MgSiCo2 in Fm-3m, No. 225; WC; cell volume per atom 11.3 A^3/atom
MgTiO3 in P4mm; WC (remark: doubtful); m_h* (harmonic average over directions) 1.395 mₑ
Sc3HfAg4 intermetallic in P4/mmm, No. 123; DFT-HSE06; computed band gap 0.00 eV
Mn6Fe3Co2Ni intermetallic in Cm, No. 8, Cm order with 33% unlike pairs; DFT-r2SCAN; D(E) averaged from about 0.4 eV below to about 0.4 eV above E_F 1.270 states/eV per atom; E_rel (reference: Cm ordering, 67% unlike pairs) -0.305 meV/atom